Relaxed structures from a DFT study of these cases:
- bis(ethylbenzene)molybdenum adsorbed on α-cristobalite SiO2(101) with 4.9 single silanols per nm²
- the reaction O-H* + Mo(PhEt)2 → O-Mo(PhEt)(PhEt·H)* (Mo(PhEt)2 = bis(ethylbenzene)molybdenum) on α-cristobalite SiO2(101) with 4.9 single silanols per nm²
- the reaction Mo(PhEt)2 → Mo(PhEt)* + PhEt (Mo(PhEt)2 = bis(ethylbenzene)molybdenum) on α-cristobalite SiO2(101) with 4.9 single silanols per nm²

They can include metastable forms and reference structures, such as a clean host or a free molecule. Learned potentials proposed many of the starting structures, and made any amorphous part.

A slab (C16H36MoO64Si32), relaxed in r2SCAN+rVV10 with the first 40 atoms held:
149
Lattice="12.8567 0 0 -2.0524 12.6918 0 0 0 30" pbc="T T F"
H 7.08 2.814 6
H 3.353 5.987 6
H -0.375 9.16 6
H 8.755 12.333 6
H 1.73 0.184 6.474
H 10.859 3.357 6.474
H 7.132 6.53 6.474
H 3.405 9.703 6.474
O 5.86 1.102 7.332
O 2.133 4.275 7.332
O 11.262 7.448 7.332
O 7.535 10.621 7.332
Si 6.589 2.542 7.355
Si 2.862 5.715 7.355
Si -0.866 8.888 7.355
Si 8.264 12.061 7.355
Si 2.254 0.294 7.843
O 9.266 0.518 7.774
Si 11.383 3.467 7.843
O 5.539 3.691 7.774
Si 7.656 6.64 7.843
O 1.812 6.864 7.774
Si 3.929 9.813 7.843
O 10.942 10.037 7.774
O 0 2.816 7.898
O 9.129 5.989 7.898
O 5.402 9.162 7.898
O 1.675 12.335 7.898
Si 5.232 0.017 8.345
O 2.383 1.84 8.29
Si 1.505 3.19 8.345
O 11.512 5.013 8.29
Si 10.634 6.363 8.345
O 7.785 8.186 8.29
Si 6.907 9.536 8.345
O 4.058 11.358 8.29
O 7.806 2.577 8.414
O 4.078 5.75 8.414
O 0.351 8.923 8.414
O 9.48 12.096 8.414
Si 10.778 11.243 8.839
Si 9.107 1.718 8.851
O 10.407 2.677 8.863
Si 5.376 4.891 8.856
O 6.68 5.846 8.864
Si 1.651 8.066 8.855
O 2.953 9.02 8.864
O -0.772 12.191 8.865
O 5.261 0.626 9.839
O 1.559 3.839 9.817
O 10.634 6.986 9.839
O 6.925 10.162 9.833
O 8.934 1.122 10.34
O 10.545 10.672 10.325
O 5.176 4.321 10.356
O 1.456 7.51 10.361
O 0.096 2.153 11.192
Si 0.877 3.57 11.245
O 5.453 8.493 11.231
Si 4.629 0.389 11.302
O 9.17 5.358 11.291
Si 9.98 6.758 11.297
Si 6.252 9.905 11.274
O 1.774 11.674 11.311
O 3.608 1.603 11.618
O -0.156 4.766 11.565
O 5.244 11.116 11.626
O 9.005 7.988 11.666
Si 11.067 10.887 11.833
Si 9.417 1.348 11.87
Si 5.657 4.513 11.892
Si 1.918 7.692 11.903
O -0.338 10.205 12.003
O 10.897 0.745 12.118
O 7.121 3.882 12.117
O 3.391 7.082 12.143
O 9.528 2.919 12.213
O -1.615 12.445 12.226
Si 12.444 1.122 12.341
O 5.773 6.078 12.279
O 2.012 9.243 12.346
O 5.791 0.411 12.422
O 2.02 3.578 12.39
Si 8.662 4.271 12.39
O 11.157 6.736 12.413
Si 4.941 7.456 12.373
O 7.393 9.886 12.417
Si 1.178 10.628 12.392
Si -0.381 5.86 12.735
O 8.376 0.571 12.823
Si 3.349 2.725 12.755
O 4.602 3.741 12.849
O 0.875 6.874 12.833
Si 8.77 9.132 12.793
O 10.005 10.172 12.81
Si 5.068 12.243 12.785
O -0.172 1.823 13.798
O 5.14 8.157 13.834
O 1.288 11.362 13.833
O 8.825 4.862 13.89
H -0.845 8.869 14.025
H 0.743 1.8 14.116
O -0.672 5.09 14.142
O 2.991 1.998 14.171
H -0.429 4.156 14.19
H 9.724 4.993 14.212
H 6.019 8.099 14.228
O 4.896 11.553 14.237
H 3.371 1.123 14.315
O 8.533 8.509 14.27
H 4.901 10.591 14.279
H 1.061 10.842 14.633
H 9.298 8.403 14.847
H 2.221 6.593 14.927
H 2.842 8.961 14.939
H -1.103 11.202 14.928
C -1.066 9.03 15.072
H -1.116 6.907 15.549
C -1.196 10.346 15.586
H 3.834 4.898 15.782
H 4.527 6.516 15.938
C -1.237 7.915 15.932
C 2.36 6.481 16.004
C 2.523 9.018 15.974
H 2.711 11.178 16.078
C 3.729 5.86 16.288
H 1.567 5.812 16.352
C 2.434 10.279 16.617
C 2.203 7.822 16.663
Mo 0.388 9.225 16.821
C -1.474 10.542 16.959
H 9.308 6.217 17.121
C 11.325 8.101 17.311
H 3.871 5.698 17.359
H -1.566 11.546 17.356
C 11.21 9.424 17.812
H 11.702 6.082 17.871
C 1.8 7.919 18.022
C 2.021 10.359 17.968
C 9.598 6.49 18.139
C 11.068 6.912 18.192
H 8.947 7.305 18.461
H 1.943 11.322 18.458
H 1.533 7.015 18.559
C 1.711 9.174 18.673
H 9.411 5.629 18.783
H 11 9.575 18.865
H 11.351 7.154 19.22
H 1.384 9.226 19.705

A slab (C16H36MoO64Si32), relaxed in r2SCAN+rVV10 with the first 40 atoms held:
149
Lattice="12.8567 0 0 -2.0524 12.6918 0 0 0 30" pbc="T T F"
H 7.08 2.814 6
H 3.353 5.987 6
H -0.375 9.16 6
H 8.755 12.333 6
H 1.73 0.184 6.474
H 10.859 3.357 6.474
H 7.132 6.53 6.474
H 3.405 9.703 6.474
O 5.86 1.102 7.332
O 2.133 4.275 7.332
O 11.262 7.448 7.332
O 7.535 10.621 7.332
Si 6.589 2.542 7.355
Si 2.862 5.715 7.355
Si -0.866 8.888 7.355
Si 8.264 12.061 7.355
Si 2.254 0.294 7.843
O 9.266 0.518 7.774
Si 11.383 3.467 7.843
O 5.539 3.691 7.774
Si 7.656 6.64 7.843
O 1.812 6.864 7.774
Si 3.929 9.813 7.843
O 10.942 10.037 7.774
O 0 2.816 7.898
O 9.129 5.989 7.898
O 5.402 9.162 7.898
O 1.675 12.335 7.898
Si 5.232 0.017 8.345
O 2.383 1.84 8.29
Si 1.505 3.19 8.345
O 11.512 5.013 8.29
Si 10.634 6.363 8.345
O 7.785 8.186 8.29
Si 6.907 9.536 8.345
O 4.058 11.358 8.29
O 7.806 2.577 8.414
O 4.078 5.75 8.414
O 0.351 8.923 8.414
O 9.48 12.096 8.414
Si 1.653 8.067 8.845
Si 9.103 1.719 8.853
O 10.408 2.671 8.865
Si 5.378 4.892 8.851
O 6.68 5.848 8.864
O 2.953 9.024 8.863
Si 10.779 11.238 8.856
O -0.774 12.192 8.865
O 5.234 0.646 9.831
O 1.523 3.814 9.832
O 10.668 6.986 9.834
O 6.938 10.187 9.819
O 5.19 4.318 10.348
O 1.474 7.475 10.334
O 8.882 1.156 10.351
O 10.577 10.676 10.358
O 9.221 5.286 11.223
O 5.481 8.507 11.2
Si 4.589 0.426 11.293
O 0.088 2.138 11.271
Si 0.872 3.556 11.282
Si 10.002 6.706 11.272
Si 6.268 9.923 11.257
O 1.742 11.706 11.305
O 3.592 1.648 11.636
O -0.169 4.747 11.621
O 8.977 7.905 11.616
O 5.249 11.119 11.614
Si 9.391 1.321 11.879
Si 5.683 4.532 11.875
Si 1.954 7.697 11.861
Si 11.058 10.846 11.898
O 10.862 0.689 12.047
O 7.146 3.895 12.108
O 3.426 7.085 12.116
O -0.325 10.226 12.102
O 5.822 6.101 12.239
O 2.065 9.26 12.235
O 9.525 2.88 12.301
Si 4.973 7.469 12.341
O -1.691 12.399 12.331
O 5.774 0.433 12.392
Si 12.391 1.09 12.384
O 2.028 3.584 12.408
Si 8.69 4.261 12.367
O 11.143 6.689 12.42
O 7.429 9.911 12.383
Si 1.21 10.625 12.394
Si 8.742 9.041 12.747
O 8.36 0.534 12.843
Si 3.379 2.772 12.791
O 4.63 3.793 12.845
Si -0.348 5.884 12.761
O 0.889 6.915 12.789
O 10.015 10.032 12.834
Si 5.024 12.244 12.761
O 8.885 4.971 13.826
O 5.199 8.16 13.804
O -0.241 1.706 13.871
O 1.348 11.216 13.898
H -0.42 2.641 14.027
H 6.109 8.129 14.134
H 9.758 4.878 14.225
O -0.555 5.126 14.187
O 8.379 8.324 14.167
H 2.231 11.468 14.196
O 4.684 11.531 14.183
O 3.255 2.113 14.263
H 8.728 7.435 14.302
H 4.978 10.622 14.31
H 2.473 1.578 14.433
H -0.55 8.63 14.377
H 3.674 5.872 14.7
H -0.015 5.395 14.946
H 2.547 8.099 14.889
C 2.816 5.991 15.351
C -0.874 8.771 15.411
C 2.175 7.253 15.458
H -1.401 9.725 15.465
H 11.27 7.977 15.651
H 2.864 3.936 16.044
C 2.36 4.892 16.119
H 1.007 9.552 16.113
H 5.026 9.13 16.174
C 1.051 7.431 16.312
C 0.319 8.742 16.368
C 1.257 5.058 16.997
H 3.812 10.107 16.982
C 0.601 6.32 17.08
H 5.812 6.984 17.136
C 4.695 9.484 17.154
H 6.053 11.178 17.194
H -0.024 8.918 17.392
Mo 2.806 6.632 17.523
H 0.908 4.226 17.597
H -0.242 6.447 17.752
C 5.797 10.316 17.812
C 5.01 7.066 17.863
C 4.305 8.293 17.983
H 6.699 9.719 17.958
H 5.196 5.011 18.541
C 4.658 5.944 18.657
H 5.477 10.679 18.79
C 3.241 8.375 18.92
H 2.685 9.302 19.01
C 3.6 6.044 19.593
C 2.889 7.26 19.722
H 3.324 5.187 20.194
H 2.071 7.338 20.428

A slab (C16H36MoO64Si32), relaxed in r2SCAN+rVV10 with the first 40 atoms held:
149
Lattice="12.8567 0 0 -2.0524 12.6918 0 0 0 30" pbc="T T F"
H 7.08 2.814 6
H 3.353 5.987 6
H -0.375 9.16 6
H 8.755 12.333 6
H 1.73 0.184 6.474
H 10.859 3.357 6.474
H 7.132 6.53 6.474
H 3.405 9.703 6.474
O 5.86 1.102 7.332
O 2.133 4.275 7.332
O 11.262 7.448 7.332
O 7.535 10.621 7.332
Si 6.589 2.542 7.355
Si 2.862 5.715 7.355
Si -0.866 8.888 7.355
Si 8.264 12.061 7.355
Si 2.254 0.294 7.843
O 9.266 0.518 7.774
Si 11.383 3.467 7.843
O 5.539 3.691 7.774
Si 7.656 6.64 7.843
O 1.812 6.864 7.774
Si 3.929 9.813 7.843
O 10.942 10.037 7.774
O 0 2.816 7.898
O 9.129 5.989 7.898
O 5.402 9.162 7.898
O 1.675 12.335 7.898
Si 5.232 0.017 8.345
O 2.383 1.84 8.29
Si 1.505 3.19 8.345
O 11.512 5.013 8.29
Si 10.634 6.363 8.345
O 7.785 8.186 8.29
Si 6.907 9.536 8.345
O 4.058 11.358 8.29
O 7.806 2.577 8.414
O 4.078 5.75 8.414
O 0.351 8.923 8.414
O 9.48 12.096 8.414
Si 10.775 11.237 8.85
Si 9.107 1.719 8.855
O 10.408 2.675 8.864
Si 5.38 4.895 8.853
O 6.681 5.849 8.863
Si 1.648 8.065 8.852
O 2.952 9.019 8.865
O -0.774 12.188 8.866
O 5.219 0.621 9.849
O 1.528 3.825 9.826
O 10.667 7.018 9.815
O 6.969 10.18 9.815
O 1.437 7.494 10.349
O 10.535 10.655 10.336
O 8.928 1.157 10.359
O 5.211 4.343 10.364
O 0.13 2.114 11.248
O 9.241 5.307 11.191
Si 9.997 6.74 11.248
O 5.457 8.527 11.18
Si 6.269 9.93 11.238
Si 4.61 0.409 11.333
Si 0.878 3.551 11.272
O 1.727 11.707 11.356
O 5.265 11.154 11.533
O -0.169 4.735 11.616
O 8.953 7.918 11.599
O 3.64 1.645 11.706
Si 9.413 1.349 11.894
Si 5.688 4.58 11.895
Si 1.919 7.679 11.882
Si 11.039 10.817 11.864
O -0.352 10.163 12.02
O 10.89 0.747 12.129
O 3.403 7.081 12.083
O 7.156 3.967 12.165
O 9.515 2.912 12.293
O 5.805 6.15 12.267
Si 4.935 7.508 12.331
O 2.02 9.235 12.307
O -1.669 12.371 12.276
O 5.805 0.394 12.423
Si 12.445 1.081 12.382
O 2.036 3.599 12.394
Si 8.716 4.309 12.363
O 11.16 6.759 12.373
O 7.41 9.912 12.383
Si 1.16 10.603 12.392
Si -0.391 5.879 12.74
Si 8.723 9.041 12.747
Si 5.08 12.214 12.748
O 8.379 0.552 12.842
Si 3.381 2.802 12.815
O 0.893 6.859 12.831
O 10.001 10.032 12.828
O 4.637 3.823 12.856
O -0.189 1.757 13.848
O 8.98 5.051 13.795
O 5.094 8.258 13.774
O 1.292 11.281 13.86
H 9.898 5.033 14.107
H 4.789 10.451 14.08
O 4.935 11.404 14.139
H 0.706 1.708 14.211
O -0.777 5.191 14.168
H 5.976 8.224 14.167
O 8.383 8.311 14.162
O 3.032 2.208 14.279
H 8.672 7.396 14.262
H -0.372 4.346 14.393
H 1.129 10.744 14.637
H 6.481 2.73 14.666
H 3.747 1.92 14.864
H 5.511 0.443 15.067
H 5.303 5.46 15.116
H 9.624 1.255 15.296
C 6.131 2.454 15.656
H 7.604 4.7 15.744
C 5.57 1.164 15.874
H 9.905 3.622 15.895
H 6.189 6.751 15.945
H 6.576 11.75 15.913
C 5.754 5.756 16.066
C 9.337 1.062 16.326
H 12.103 2.546 16.424
C 6.821 4.752 16.503
C 6.259 3.38 16.729
C 6.732 12.501 16.676
H 12.149 4.273 16.834
H 4.952 5.829 16.804
C 10.167 3.38 16.93
C 11.688 3.314 17.08
C 5.138 0.79 17.175
Mo 7.308 1.444 17.304
C 9.512 2.082 17.299
H 2.682 12.491 17.346
H 7.293 5.096 17.429
H 9.764 4.184 17.554
C 5.81 2.99 18.021
C 6.337 12.254 18.012
H 11.967 3.061 18.105
C 5.254 1.707 18.248
H 5.895 11.302 18.28
C 9.122 1.816 18.639
H 5.917 3.685 18.848
C 8.561 0.567 18.997
H 4.935 1.423 19.244
H 9.243 2.589 19.39
H 8.254 0.385 20.02

A slab (C16H36MoO64Si32), relaxed in r2SCAN+rVV10 with the first 40 atoms held:
149
Lattice="12.8567 0 0 -2.0524 12.6918 0 0 0 30" pbc="T T F"
H 7.08 2.814 6
H 3.353 5.987 6
H -0.375 9.16 6
H 8.755 12.333 6
H 1.73 0.184 6.474
H 10.859 3.357 6.474
H 7.132 6.53 6.474
H 3.405 9.703 6.474
O 5.86 1.102 7.332
O 2.133 4.275 7.332
O 11.262 7.448 7.332
O 7.535 10.621 7.332
Si 6.589 2.542 7.355
Si 2.862 5.715 7.355
Si -0.866 8.888 7.355
Si 8.264 12.061 7.355
Si 2.254 0.294 7.843
O 9.266 0.518 7.774
Si 11.383 3.467 7.843
O 5.539 3.691 7.774
Si 7.656 6.64 7.843
O 1.812 6.864 7.774
Si 3.929 9.813 7.843
O 10.942 10.037 7.774
O 0 2.816 7.898
O 9.129 5.989 7.898
O 5.402 9.162 7.898
O 1.675 12.335 7.898
Si 5.232 0.017 8.345
O 2.383 1.84 8.29
Si 1.505 3.19 8.345
O 11.512 5.013 8.29
Si 10.634 6.363 8.345
O 7.785 8.186 8.29
Si 6.907 9.536 8.345
O 4.058 11.358 8.29
O 7.806 2.577 8.414
O 4.078 5.75 8.414
O 0.351 8.923 8.414
O 9.48 12.096 8.414
Si 5.378 4.895 8.847
Si 1.645 8.064 8.85
Si 9.106 1.719 8.855
O 10.408 2.674 8.864
O 6.682 5.848 8.865
O 2.954 9.013 8.867
Si 10.78 11.238 8.852
O -0.773 12.193 8.864
O 5.222 0.643 9.839
O 1.56 3.838 9.815
O 10.653 7.004 9.826
O 6.956 10.147 9.836
O 5.18 4.33 10.344
O 1.404 7.48 10.337
O 8.921 1.149 10.356
O 10.588 10.669 10.35
O 0.163 2.093 11.188
Si 4.634 0.343 11.313
Si 0.912 3.526 11.251
O 9.288 5.302 11.272
Si 10.038 6.736 11.291
O 5.552 8.462 11.283
Si 6.333 9.882 11.297
O 1.882 11.574 11.293
O -0.156 4.685 11.6
O 5.308 11.082 11.631
O 3.561 1.477 11.741
O 9.012 7.918 11.677
Si 9.437 1.328 11.883
Si 5.701 4.492 11.866
O 3.434 6.98 11.948
Si 1.949 7.606 11.853
Si -1.735 10.844 11.87
O 7.18 3.883 12.038
O -0.27 10.196 12.037
O 10.921 0.721 12.069
Si 12.466 1.083 12.334
O 9.552 2.886 12.297
O 5.787 6.039 12.334
O 2.069 9.144 12.323
O -1.604 12.402 12.281
O 5.837 0.398 12.392
O 2.082 3.554 12.365
Si 8.707 4.26 12.375
O 11.239 6.747 12.377
Si 4.938 7.418 12.353
O 7.493 9.894 12.42
Si 1.263 10.547 12.389
Si -0.349 5.818 12.739
O 8.42 0.519 12.843
Si 3.392 2.695 12.793
O 4.689 3.654 12.801
O 0.968 6.756 12.827
Si 8.834 9.069 12.812
O 10.092 10.077 12.843
Si 5.093 12.217 12.768
O -0.197 1.821 13.784
O 5.039 8.156 13.797
O 8.793 4.926 13.856
O 1.345 11.186 13.874
H 3.383 5.631 13.972
H 0.672 1.692 14.189
H -0.555 4.117 14.158
O -0.693 5.074 14.151
H 9.675 5.082 14.213
H 2.194 11.506 14.2
O 4.777 11.501 14.194
O 3.124 2.072 14.271
O 8.73 8.436 14.297
H 5.07 10.586 14.277
H 8.122 7.702 14.419
H 4.614 7.739 14.576
H 0.522 8.306 14.828
H 3.241 2.686 15.007
C 3.486 5.389 15.021
H 2.761 9.202 15.008
H 5.642 5.679 15.095
H 1.359 5.027 15.268
C 4.752 5.425 15.659
H -1.505 9.47 15.698
C 2.328 5.02 15.752
C 0.322 8.322 15.901
C 2.806 8.864 16.037
H -0.064 10.455 15.977
H -0.205 7.393 16.137
C -0.562 9.523 16.245
H 4.919 9.331 16.287
H 0.79 2.5 16.593
C 1.631 8.349 16.64
Mo 3.288 6.758 16.831
C 4.028 8.932 16.757
C 4.852 5.109 17.035
C 2.421 4.676 17.129
H -0.788 9.548 17.313
H 0.332 4.775 17.524
H 5.814 5.145 17.531
C 0.957 2.713 17.652
C 3.693 4.725 17.758
C 1.201 4.208 17.869
H 1.816 2.124 17.978
C 1.71 7.906 17.988
C 4.087 8.495 18.101
H 0.079 2.37 18.201
H 0.826 7.488 18.457
H 5.019 8.543 18.649
C 2.922 7.984 18.717
H 3.771 4.487 18.813
H 1.319 4.417 18.935
H 2.962 7.628 19.74

A slab (C16H36MoO64Si32), relaxed in r2SCAN+rVV10 with the first 40 atoms held:
149
Lattice="12.8567 0 0 -2.0524 12.6918 0 0 0 30" pbc="T T F"
H 7.08 2.814 6
H 3.353 5.987 6
H -0.375 9.16 6
H 8.755 12.333 6
H 1.73 0.184 6.474
H 10.859 3.357 6.474
H 7.132 6.53 6.474
H 3.405 9.703 6.474
O 5.86 1.102 7.332
O 2.133 4.275 7.332
O 11.262 7.448 7.332
O 7.535 10.621 7.332
Si 6.589 2.542 7.355
Si 2.862 5.715 7.355
Si -0.866 8.888 7.355
Si 8.264 12.061 7.355
Si 2.254 0.294 7.843
O 9.266 0.518 7.774
Si 11.383 3.467 7.843
O 5.539 3.691 7.774
Si 7.656 6.64 7.843
O 1.812 6.864 7.774
Si 3.929 9.813 7.843
O 10.942 10.037 7.774
O 0 2.816 7.898
O 9.129 5.989 7.898
O 5.402 9.162 7.898
O 1.675 12.335 7.898
Si 5.232 0.017 8.345
O 2.383 1.84 8.29
Si 1.505 3.19 8.345
O 11.512 5.013 8.29
Si 10.634 6.363 8.345
O 7.785 8.186 8.29
Si 6.907 9.536 8.345
O 4.058 11.358 8.29
O 7.806 2.577 8.414
O 4.078 5.75 8.414
O 0.351 8.923 8.414
O 9.48 12.096 8.414
Si 5.38 4.896 8.85
Si 9.107 1.72 8.853
O 10.408 2.676 8.864
O 6.681 5.85 8.862
Si 1.649 8.065 8.853
O 2.952 9.02 8.865
Si 10.775 11.237 8.85
O -0.774 12.188 8.866
O 1.529 3.823 9.827
O 10.664 7.006 9.822
O 6.964 10.179 9.816
O 5.219 0.616 9.852
O 10.536 10.659 10.338
O 8.926 1.155 10.355
O 5.204 4.339 10.354
O 1.449 7.491 10.35
O 0.105 2.119 11.235
O 9.222 5.318 11.221
O 5.454 8.532 11.195
Si 6.267 9.933 11.241
Si 4.605 0.408 11.335
Si 0.865 3.55 11.267
Si 9.995 6.742 11.26
O 1.718 11.709 11.359
O 5.26 11.153 11.539
O -0.175 4.743 11.603
O 8.963 7.933 11.601
O 3.64 1.65 11.703
Si 9.408 1.351 11.89
Si 5.678 4.582 11.882
Si 1.923 7.678 11.887
Si 11.039 10.827 11.866
O -0.356 10.168 12.028
O 10.882 0.743 12.13
O 7.141 3.95 12.145
O 3.408 7.086 12.107
O 5.817 6.15 12.249
O 9.511 2.915 12.287
Si 4.944 7.503 12.344
O 2.017 9.236 12.305
O -1.669 12.383 12.275
O 5.795 0.383 12.431
Si 12.435 1.087 12.378
O 2.01 3.58 12.401
Si 8.695 4.302 12.376
O 11.155 6.755 12.388
O 7.41 9.921 12.385
Si 1.158 10.603 12.396
Si -0.391 5.875 12.743
Si 8.726 9.055 12.747
O 8.369 0.56 12.835
Si 3.372 2.807 12.812
O 4.607 3.851 12.836
O 0.89 6.859 12.829
O 9.999 10.049 12.834
Si 5.077 12.215 12.752
O -0.202 1.773 13.839
O 8.926 5.015 13.827
O 5.125 8.226 13.798
O 1.295 11.275 13.867
H 6.537 2.478 14.106
H 4.817 10.458 14.101
H 0.679 1.692 14.228
H 9.826 4.957 14.178
O -0.753 5.167 14.166
H 6.024 8.228 14.156
O 8.382 8.326 14.163
O 4.963 11.411 14.154
O 3.059 2.21 14.282
H 8.694 7.421 14.275
H -0.347 4.313 14.353
H 1.12 10.738 14.642
H 3.807 1.982 14.855
H 9.882 2.187 14.951
H 5.604 0.385 15.133
C 6.248 2.469 15.149
H 7.063 12.536 15.326
H 6.817 4.534 15.509
C 5.706 1.286 15.727
C 9.608 1.862 15.949
C 6.395 3.636 15.944
C 9.174 0.533 16.161
H 1.011 12.658 16.249
H 5.684 11.069 16.819
Mo 7.534 1.93 16.907
H 9.953 3.803 16.86
C 9.649 2.776 17.026
C 5.356 1.24 17.103
H 3.166 11.812 17.25
C 6.039 3.601 17.313
C 1.168 12.636 17.33
C 8.809 0.083 17.459
H 7.26 10.713 17.485
C 6.364 11.329 17.636
C 4.715 0.001 17.661
H 0.709 11.727 17.726
H 2.694 0.8 17.756
C 5.537 2.408 17.893
H 6.18 4.481 17.929
C 9.272 2.348 18.323
C 8.868 1.005 18.533
H 2.803 12.667 18.745
H 5.279 2.384 18.946
H 5.39 9.945 18.977
C 5.735 10.98 18.976
H 9.303 3.041 19.156
H 4.878 11.622 19.185
H 8.574 0.695 19.528
H 6.447 11.089 19.796

A slab (C16H36MoO64Si32), relaxed in r2SCAN+rVV10 with the first 40 atoms held:
149
Lattice="12.8567 0 0 -2.0524 12.6918 0 0 0 30" pbc="T T F"
H 7.08 2.814 6
H 3.353 5.987 6
H -0.375 9.16 6
H 8.755 12.333 6
H 1.73 0.184 6.474
H 10.859 3.357 6.474
H 7.132 6.53 6.474
H 3.405 9.703 6.474
O 5.86 1.102 7.332
O 2.133 4.275 7.332
O 11.262 7.448 7.332
O 7.535 10.621 7.332
Si 6.589 2.542 7.355
Si 2.862 5.715 7.355
Si -0.866 8.888 7.355
Si 8.264 12.061 7.355
Si 2.254 0.294 7.843
O 9.266 0.518 7.774
Si 11.383 3.467 7.843
O 5.539 3.691 7.774
Si 7.656 6.64 7.843
O 1.812 6.864 7.774
Si 3.929 9.813 7.843
O 10.942 10.037 7.774
O 0 2.816 7.898
O 9.129 5.989 7.898
O 5.402 9.162 7.898
O 1.675 12.335 7.898
Si 5.232 0.017 8.345
O 2.383 1.84 8.29
Si 1.505 3.19 8.345
O 11.512 5.013 8.29
Si 10.634 6.363 8.345
O 7.785 8.186 8.29
Si 6.907 9.536 8.345
O 4.058 11.358 8.29
O 7.806 2.577 8.414
O 4.078 5.75 8.414
O 0.351 8.923 8.414
O 9.48 12.096 8.414
Si 1.654 8.069 8.845
Si 9.104 1.718 8.853
O 10.407 2.672 8.865
Si 5.378 4.891 8.853
O 6.679 5.849 8.864
O 2.953 9.025 8.863
Si 10.78 11.237 8.853
O -0.775 12.194 8.863
O 5.259 0.664 9.821
O 1.493 3.817 9.836
O 10.652 6.995 9.828
O 6.93 10.185 9.822
O 8.896 1.138 10.347
O 1.48 7.493 10.34
O 10.594 10.647 10.346
O 5.19 4.312 10.351
O 9.184 5.329 11.239
O 5.482 8.516 11.224
O 1.722 11.716 11.23
Si 4.578 0.431 11.258
O 0.063 2.184 11.318
Si 0.844 3.602 11.3
Si 9.976 6.743 11.266
Si 6.262 9.936 11.262
O 3.574 1.648 11.59
O 8.959 7.956 11.595
O 5.237 11.134 11.609
O -0.158 4.817 11.651
Si 9.384 1.335 11.88
Si 5.668 4.523 11.885
Si 1.951 7.73 11.868
Si 11.067 10.864 11.881
O 10.846 0.7 12.099
O 7.134 3.905 12.138
O 3.416 7.11 12.14
O -0.314 10.26 12.134
O 5.79 6.092 12.248
O 2.083 9.3 12.231
O -1.676 12.429 12.243
O 9.511 2.9 12.255
O 5.733 0.431 12.391
Si 12.379 1.101 12.404
O 2.028 3.625 12.405
Si 8.684 4.279 12.376
O 11.119 6.754 12.406
Si 4.969 7.474 12.36
O 7.42 9.949 12.393
Si 1.227 10.662 12.363
Si 8.742 9.082 12.741
Si 5.002 12.262 12.749
O 8.327 0.561 12.835
Si 3.345 2.756 12.752
O 4.613 3.76 12.844
Si -0.376 5.962 12.785
O 0.87 6.988 12.8
O 10.018 10.071 12.828
O 8.911 4.953 13.842
O 5.213 8.149 13.826
O 1.46 11.335 13.833
O 12.499 1.688 13.906
H 6.129 8.115 14.142
H 2.376 11.324 14.147
H 0.518 1.929 14.228
O 3.04 2.018 14.17
H 9.79 4.843 14.228
O -0.651 5.32 14.242
O 8.386 8.364 14.162
O 4.636 11.552 14.171
H 3.311 1.097 14.258
H 8.81 7.518 14.344
H -0.418 8.744 14.435
H 5.052 10.708 14.375
H 3.612 5.794 14.637
H 0.04 5.322 14.917
H 2.606 8.072 14.88
C 2.786 5.952 15.32
C 2.21 7.242 15.458
C -0.73 8.912 15.468
H -1.198 9.897 15.519
H 11.371 8.161 15.713
H 2.743 3.89 16
C 2.295 4.871 16.095
H 5.031 9.109 16.14
H 1.191 9.593 16.176
C 1.128 7.47 16.35
C 0.462 8.815 16.423
C 1.233 5.089 17.013
H 5.864 6.901 16.959
C 0.651 6.382 17.131
H 3.933 10.08 17.108
C 4.8 9.415 17.165
H 6.235 11.05 17.189
H 0.131 9 17.449
Mo 2.886 6.571 17.494
H 0.862 4.271 17.62
C 5.107 6.961 17.735
H -0.164 6.546 17.828
H 6.873 9.519 17.802
C 5.99 10.16 17.772
C 4.43 8.189 17.953
H 5.3 4.874 18.307
C 4.782 5.807 18.494
H 5.771 10.474 18.795
C 3.417 8.24 18.946
H 2.88 9.168 19.108
C 3.777 5.875 19.489
C 3.089 7.091 19.711
H 3.521 4.994 20.064
H 2.306 7.144 20.457
